Calculations on TiPtS<sub>2</sub>Se<sub>2</sub> in P-3m1 with rev-vdW-DF2 yield an E<sub>form</sub> of -0.88 eV/atom.
Calculations on TiVO<sub>4</sub> in Pc (+3% biaxial strain in the (010) plane) with PET-OMat-S (machine-learned potential) yield an energy difference ΔE with respect to the unstrained lattice of 15.91 meV/atom and a mean in-plane stress σ<sub>∥</sub> (positive = tensile) of 7.828 GPa.
With DFT-PBE, we obtain for β-trigermanium tetranitride in P6<sub>3</sub>/m (+1.6% uniaxial strain along [0001]) a calculated band gap of 1.73 eV.
Calculations on BaHCl in P63/mmc (on the lattice of SrHCl) with DFT-PBEsol yield a calculated E<sub>g</sub>^dir of 3.383 eV.